Computed values

NiPdSn2 in P2_1/m, #11; r²SCAN; ρ: 9.17 g cm⁻³; formation energy ΔEcp relative to the most competing phases: 42 meV atom⁻¹; cohesive energy per atom: 4.13 eV/atom; density of states at the Fermi level: 0.38 per eV per atom
Sc4FeAl3 in Im-3m, (321) surface; r²SCAN; surface energy σ: 1.57 J/m²